Simulation summary

Task: estimate the GGA-PBE result for ordered Ta$_{0.5}$Nb$_{0.5}$Co$_{2}$ (space group #164) (+1% biaxial strain in the (0001) plane).
Answer: average volume per atom 12.8 A^3/atom

Q: What does r²SCAN give for rock-salt TiN (space group #225)?
A: The DOS near E$_{F}$ (about ±0.2 eV) is 0.411 states/eV per atom and the mean Fermi velocity ⟨v$_{F}$⟩ is 7.255 10⁵ m/s.

Q: What does GGA-PBEsol give for La$_{2}$ZnSnO$_{6}$ (space group #148)?
A: The average volume per atom is 12.9 A^3/atom.

Task: estimate the GGA-PBE result for VMoN$_{2}$ (space group #187) (+1.5% uniaxial strain along [11-20]).
Answer: lattice parameter c 5.461 Å, calculated density 7.623 g/cm3, average nearest-neighbor distance ⟨d$_{NN}$⟩ 2.110 Å, distance from nitrogen to the closest atom in its first coordination shell 2.096 Å, maximum distance from N to its first-shell neighbors 2.166 Å and average transverse strain -0.288 %